[PET-OMat-S (machine-learned potential)] chalcopyrite As2GeZn [#122], substitutional Se impurity at the Zn site (Se(Zn)), sublattice concentration 1/16: substitution energy = 2.26 eV
[GFN1-xTB (tight binding)] ordered Ge0.8Si0.2 [#8], substitutional P impurity at the Si site (P(Si)) (site 2 of 2), sublattice concentration 1/6: calculated widest gap near the Fermi level = 0.270 eV, calculated gap between filled and empty levels = 0.000 eV [observed: undoped Ge0.8Si0.2 (alloy, Fd-3m): band gap 0.86 eV (single crystal)]